Simulation summary

## α-cristobalite SiO2(101) with 4.9 single silanols per nm², band of the wag of NH2 bonded to Hf and N (mixed with the bend of OH bonded to Hf and Si; one mode per cell) at the reacting site after the step O-HfCl3* + N2H4 → O-HfCl2(NHNH2)* + HCl (earlier: HfCl4 binds at O-H and loses Cl as HCl), 1.6 nm² cell
rev-vdW-DF2 results
remark: not checked against measurements; the product may have lower forms
infrared intensity (per cell, field normal to the surface): 53 km/mol